Within PET-MAD-S 1.6 (machine-learned potential), ZrIn$_{3}$ (space group I4/mmm, #139) (+2.4% biaxial strain parallel to (001), zero out-of-plane strain) (remark: without LO-TO splitting) is found to have a highest-frequency Γ mode without LO–TO splitting of 165 cm^-1. Within DFT-r2SCAN, VF2Cl2 (space group P2/c) is found to have a largest single-site spin moment (m$_{max}$) of 0.837 μB. SnB2TiSe6 (space group R-3) was studied in SOGGA, where its B$_{0}$ equals 49 GPa. Ca$_{4}$ZnHg$_{3}$As$_{4}$ (space group P1, #1) was studied in HISS, where its CBM effective mass equals 0.23 m_e. SrMg$_{3}$S$_{4}$ (space group P4/mmm, #123) was studied in DD-RSH-CAM, where its calculated min. direct gap equals 3.651 eV. Within DFT-PBEsol, Sm$_{3}$CoSn (space group Pm-3m, #221) (remark: doubtful) is found to have a mass per unit volume of 7.853 g/cm^3, a mean nearest-neighbour distance of 2.763 Å, an a-axis lattice constant of 5.104 Å and an average distance from the Sm site to its 2 nearest neighbors of 2.552 Å. Within LAK, Sc$_{2}$SnAs (space group R-3m, #166) (remark: doubtful: it includes the strain energy of another functional's geometry) is found to have an enthalpy of formation of -0.9 eV per atom. Within DFT (LDA), Ni$_{2}$Cu$_{2}$Al (space group I4/mmm, #139) (+2% biaxial strain parallel to (001), zero out-of-plane strain) is found to have a calculated bandgap energy of 0.0 eV. CuGa$_{3}$P$_{2}$S$_{2}$ (space group P-4m2, #115) was studied in AM05 (remark: without LO-TO splitting), where its highest-frequency Γ mode without LO–TO splitting equals 382 cm^-1. ScRhIr$_{2}$ (space group P4/mmm, #123) was studied in DFT-PBEsol, where its enthalpy of formation equals -0.6 eV per atom. wurtzite ZnO (space group P63mc) (-2.25% biaxial strain in the (10-10) plane, other dimensions held) was studied in DD-r²SCANH, where its calculated bandgap energy equals 3.5 eV. Experiment gives unstrained ZnO (wurtzite, P63mc) a band gap of 3.37 eV. Within DFT (LDA), SnPt2S2Se4 (space group C2/m) is found to have a calculated bandgap energy of 0.4 eV. Within N12-SX, GaAlAsSb (space group R3m) (-1% biaxial strain in the (0001) plane) is found to have a calculated bandgap energy of 0.3 eV. Within HISS, Ca$_{3}$Zn$_{2}$Ga (space group P4/mmm, #123) is found to have an average volume per atom of 25 A^3/atom. Within OFR2, CsKH$_{2}$Br$_{4}$ (space group I422, #97) (remark: doubtful) is found to have a harmonic average of the effective mass of holes over crystal directions of 1.090 m_e. BeCuAuSiSe4 (space group I-4) was studied in DFT-PBEsol, where its enthalpy of formation equals -0.3 eV per atom. Within AM05, PbAg2BeSe4 (space group I-4, #82) is found to have a calculated bandgap energy of 0.0 eV. Within DFT-HSE06, Ru$_{2}$Ga$_{3}$ (space group I4/mmm, #139) (+1.5% strain applied along the [100] axis) (remark: without LO-TO splitting) is found to have a highest-frequency Γ mode without LO–TO splitting of 250 cm^-1. Mg$_{6}$GeO$_{8}$ (space group Fm-3m, #225) was studied in PET-OMat-S (machine-learned potential), where its B$_{0}$ equals 135 GPa. Al4GaInP2Sb4 (space group Cm) was studied in DFT (LDA), where its harmonic average of the effective mass of holes over crystal directions equals 0.143 m_e. Bi$_{2}$Ge$_{2}$O$_{7}$ (space group C2/m, #12) was studied in DFT-PBEsol, where its average volume per atom equals 15 A^3/atom. L12 TiPd$_{3}$ (space group Pm-3m, #221) was studied in PBEsol+SOC, where its density of states within about 0.4 eV of the Fermi energy equals 0.911 states/eV per atom. MgGa$_{2}$GeN$_{4}$ (space group I-4, #82) was studied in r²SCAN+rVV10, where its average volume per atom equals 12 A^3/atom. HgZn$_{3}$S$_{3}$Te (space group R3m, #160) (-0.8% strain applied along the [1-100] axis) was studied in DFT-PBEsol (remark: doubtful: the cells may differ in a second way, such as a distortion that only some of them made, so their differences needn't come from the stated change), where its lowest optical phonon frequency at Γ (imaginary shown as negative) equals 14.25 cm^-1. La3FeO (space group Pm-3m) was studied in SevenNet-l3i5 (machine-learned potential), where its average volume per atom equals 25 A^3/atom. Within DFT-HSE06, GePb9 (space group R3m) is found to have an enthalpy of formation of 0.3 eV per atom. ZrPtSSe$_{3}$ (space group Pm, #6) was studied in GFN1-xTB (tight binding) (remark: doubtful: it relaxed to a cell whose proportions differ from the given one's by over 8%), where its average volume per atom equals 21 A^3/atom. Within DFT-r2SCAN, SnGeSi$_{4}$ (space group Imm2, #44) (at p = 0.5 GPa) is found to have a maximum distance from Si to its first-shell neighbors of 2.550 Å and a volumetric strain of -0.613 %. Within DFT-r2SCAN, Cu$_{2}$In (space group C2/c, #15) is found to have a density of states within about 0.4 eV of the Fermi energy of 0.271 states/eV per atom and a maximum zone-centre phonon frequency ω$_{max}$ of the modelled cell of 210.2 cm^-1. YZrIr$_{2}$Al (space group I-4m2, #119) (+2.4% axial strain along [001] at fixed cross-section) was studied in DFT-HSE06, where its density of states within about 0.2 eV of the Fermi energy equals 0.556 states/eV per atom, its energy relative to the unstrained structure equals 8.251 meV per atom and its longitudinal stress in uniaxial tension (+) or compression (−) equals 5.386 GPa. Within DFT (LDA), Rb$_{4}$KH$_{5}$ (space group R-3m, #166) is found to have an elastic tensor component C$_{33}$ of 28.42 GPa, an elastic tensor component C$_{44}$ of 13.85 GPa, a Poisson's ratio from the Hill-averaged bulk and shear moduli of 0.220, an aggregate compressional wave velocity V$_{P}$ of 3.361 km s⁻¹, an isotropic aggregate V$_{S}$ of 2.014 km s⁻¹ and an elastic-constant Debye temperature T$_{D}$ of 231.1 K. Within HISS, Cu$_{3}$S$_{2}$ (space group R32, #155) (at the lattice parameters of Pd$_{3}$S$_{2}$) (remark: without LO-TO splitting) is found to have a highest-frequency Γ mode without LO–TO splitting of 251 cm^-1.